Computed values

FeBe$_{3}$Cd$_{4}$Sn$_{8}$P$_{16}$ [I$\bar{4}$, #82] was studied in DFT-r2SCAN, where its magnetic moment equals 0.00 μB/atom.
Mg$_{32}$GeC$_{15}$ [Im$\bar{3}$m, #229] was studied in r2SCANh, where its magnetic moment equals 0.00 μB/atom.